We ran PBE0-D3(BJ)//ωB97X-D3(BJ) on the ligand-exchange pathway from BBr3 + SiH3N(CH3)2 to BBr2N(CH3)2 + SiH3Br in the gas phase (remark: not checked against measurements) and found that its activation enthalpy at 298 K relative to the separated reactants on the singlet surface is -41.6 kJ mol⁻¹.
We ran HSE06 on r2SCAN+rVV10 geometries on a free-standing (011) slab of polar orthorhombic (Pca21) Hf0.5Zr0.5O2 with 4 cation layers (polar axis along c, alternating Hf and Zr planes, 3 H2O adsorbed on each surface and 1 H⁺ transferred from the positive to the negative surface per 37 Å² cell) (remark: not checked against measurements; sensitive to the arrangement of H; the k-mesh can miss a band edge) and found that its ionization energy at the positive polar face is 7.53 eV, its E_vac − E_VBM at the negative polar surface is 6.61 eV, its E_vac − E_CBM at the positive polar face is 1.99 eV, its electron affinity (negative polarization face) is 1.07 eV and its calculated band gap Eg (counting any surface states) is 5.54 eV.
We ran DFT-PBEsol on the Σ3 asymmetric tilt GB in fcc Ag, (110) plane of one grain facing (114) of the other, tilt axis [1-10] (remark: not checked against measurements) and found that its work of separation, W_sep is 2.04 J m-2.
When S_O in baddeleyite (ZrO2) (O site, CN = 3 (Zr), d_avg = 2.09 Å, M = 1 μB (q = +1), 0 μB (q = 0)) is calculated with HISS (remark: it has rearranged away from the named sites; one charge is never the lowest (negative U); the host also self-traps holes; such values missed their lab check), the photon energy of vertical emission on hole capture at charge 0, if radiative is 0.94 eV and the vertical photoionisation energy for hole release from charge state +1 is 3.64 eV.
We ran PBE0-D3(BJ)//ωB97X-D3(BJ) on the gas-phase dissociation Rh(allyl)(CO) → Rh(CO) + allyl (remark: not checked against measurements) and found that its bond dissociation energy at 0 K is 2.81 eV.
We ran r2SCAN-D4//ωB97X-D3(BJ) on gaseous NOI (name: iodooxonitrogen) (remark: not checked against measurements) and found that its vertical IE is 9.60 eV, its ionization energy (adiabatic) is 9.25 eV, its EA (vertical) is 1.59 eV and its AEA (anion consists of loosely bound fragments) is 2.28 eV.
When V_Si in hafnon (HfSiO4) (net magnetization 1 μB (q = -1), 2 μB (q = -2), metastable geometry for q = -2) is calculated with HISS (remark: one charge is never the lowest (negative U); a lower electronic state was found; such values missed their lab check), the vertical optical emission energy, conduction band to defect, charge -1 before capture is 0.24 eV, the vertical electron photoionization energy of the defect in charge state -2 is 2.57 eV, the photon energy of vertical emission on hole capture at charge -2, if radiative is 5.64 eV and the vertical photoionisation energy for hole release from charge state -1 is 7.97 eV.
When Si-doped polar orthorhombic ZrO2 (Pca2₁) with Si on 6.25% of cation sites (in-plane cell vectors of the polar phase's (001) plane scaled by +3% biaxial strain, own orientation of lowest energy, one special quasi-random Zr30Si2O64 cell) is calculated with HSE06 on r2SCAN+rVV10 geometries (remark: not checked against measurements; the best-oriented polar phase is strongly distorted), the energy with respect to the monoclinic-phase film is 70.8 meV per formula unit.
We ran DFT (r2SCAN) on O-covered fcc Al(111), 16.3 O atoms nm⁻², random deposition followed by annealing (2 structures sampled and averaged, surface repeat unit of 111 Å²) and found that its d_Al-O (mean, added atom–substrate bonds) is 1.80 Å.
We ran DFT-PBEsol on vacancy-compensated Y-doped Pca2₁ ZrO2, Y on 6.25% of cation sites and vacancies on 1.56% of O sites ((111) film, -1% biaxial strain, Zr30Y2O63 SQS cell, homogeneous polarization switching with polar and spacer layers interchanged) (remark: not checked against measurements) and found that its ferroelectric switching barrier is 33.4 meV per formula unit, its reaction energy of polarization switching, E_final − E_initial, without dopant rearrangement is 18.3 meV per formula unit and its half the switched polarization along c is 50.2 μC/cm².
We ran r2SCAN with semicore states on an O atom (bonded to 1 In, 1 Ga and 1 Zn at 1.80 to 2.11 Å) in amorphous InGaZnO4 of low density (4.75 g/cm³) (defect-free, quenched sample 8) (remark: such values missed their lab check; a learned potential made the glass) and found that its ¹⁷O quadrupole coupling constant (C_Q) is 4.03 MHz.
When an O atom (bonded to 1 In and 3 Zn; 3.21 Å from the defect) at an O vacancy (charge 0; the missing O was bonded to 4 Zn; nearest metals Zn at 1.6 Å, Zn at 1.7 Å, Zn at 1.8 Å, Zn at 1.9 Å and Zn at 2.7 Å) in amorphous In-Ga-Zn oxide (In:Ga:Zn = 1:3:6) is calculated with DFT (r2SCAN) (remark: such values missed their lab check; a learned potential made the glass), the ¹⁷O quadrupole coupling constant (C_Q) is 2.59 MHz and the quadrupolar asymmetry parameter ηQ is 0.38.